Calculated properties

* ferroelectric Pca2_1 Hf0.5Zr0.5O2(001) film sandwiched between Cu(111) electrodes under short-circuit conditions, 8 cation planes thick, ordered alloy, fcc Cu strained to fit the film, abrupt single-domain model, polarization counted from cubic fluorite, polarized from bottom to top, with one O moved from the film's outermost layer into the electrode at the top interface, one per 79 Å², neutral cell: r2SCAN+rVV10 (remark: not checked against measurements) distance from the emptied site to the nearest Zr (after relaxation) 2.12 Å, distance from the emptied site to the nearest O (after relaxation) 2.08 Å, distance from the emptied site to the nearest Hf (after relaxation) 2.25 Å, distance from the moved O to the nearest O (after relaxation) 2.90 Å, distance from the moved O to the nearest Cu (after relaxation) 1.91 Å